crystal, space group, case, method, remark, result
PtTiSi, Pnma, +3% equibiaxial strain in (001), GGA-PBEsol, -, theoretical band gap 0.00 eV
ordered Mg₀.₂Zn₀.₈S, R3m, -3% equibiaxial strain in (0001), PET-OMat-S (machine-learned potential), -, "energy relative to the unstrained cell 16.62 meV/atom; mean in-plane stress, positive in tension -4.410 GPa"
ZnMnS₂, Cm, +1% equibiaxial strain in (010), HSE, -, magnetic moment 0.00 μB/atom
ZnSiN2, R3m, -2.4% biaxial strain in the (0001) plane, PET-OMat-S+D3(BJ) (machine-learned potential), without LO-TO splitting, highest zone-center phonon 1037 cm-1
AlTaN, P4/nmm, -, PET-MAD-S 1.6 (machine-learned potential), without LO-TO splitting, highest zone-center phonon 639 cm-1
AgNO₃, R3c, -, GGA-PBEsol, -, theoretical band gap 1.55 eV
PbCdAg₂, Pmm2, -, SevenNet-l3i5 (machine-learned potential), -, volume 22.5 Å³/atom
FeGdGe₂O₇, Cmme, -, PBE+U, -, lattice constant a 7.906 Å; lattice constant b 13.82 Å; lattice constant c 4.787 Å